BaZnSn₃ (#107); r2SCAN, from the optical spectrum; intraband plasma frequency 5.71 eV